Computed values

At the hybrid DFT (HSE06) level, Sc substituting for Sn in fluorite-type PtSn2 (Fm-3m) (1 in 16) (remark: doubtful) shows an energy of substitution of -2.1 eV.